Calculated properties

1. Mg3WN4 [Pmn21, orthorhombic]: derived from a search for surface states (r2SCAN) (remark: may differ on a face or cut of like energy) fraction of the bulk semilocal band gap retained at the surface 74 %
2. HfTa2N [P4/nmm], temperature: 1600: PET-MAD, by classical dynamics mean linear thermal expansion coefficient from 300 to 1600 K by molecular dynamics with a universal interatomic potential 8.2 10⁻⁶/K